crystal, system, functional, remark, "EB(Co 2p3/2) (EF = 0, calibrated to one experimental line) [eV]"
adsorbate-free Co(0001), "surface Co atom (bonded to 9 Co, and to B of the adsorbate; level with the adsorbate-free surface's top heavy atom) beside the adsorbed product of the step BH3 → BH2* + H*, areal coverage of 1.19 per square nanometer", r2SCAN ΔSCF on r2SCAN+rVV10 geometries, "its lab check passed, but had no case like this; its calibration, in a metal, may not carry over; the product may have lower forms; about the mean of a spin-split line", 778.38